zincblende gallium monoarsenide, Ga monovacancy adjacent to Se incorporated on the As sublattice, charge -1, spin 1/2, about Cs symmetry, nucleus: As with 4 Ga at 2.45 to 2.47 Å, 4.16 Å from the atom with the most spin, mean of 2 alike; DD-PBE0 on HSE06 geometries (remark: probably depends on the cell's size; rough, as it's sensitive to the k-mesh); ⁷⁵As nuclear quadrupole coupling constant: 10.0 MHz